Calculated properties

Task: estimate the r²SCAN+rVV10 result for a freestanding ZrO2 membrane with (011) faces and 8 cation layers, derived from the polar oIII polymorph (Pca2_1) (polar axis c, with 1 × (O replaced by NH) on each face per 38 Å² cell) (remark: not checked against measurements; it may have no barrier to the lower form; only metastable).
Answer: average bond length in cation layer 7 from the positive polar surface 2.154 Å and average bond length in cation layer 8 from the positive polar surface 2.100 Å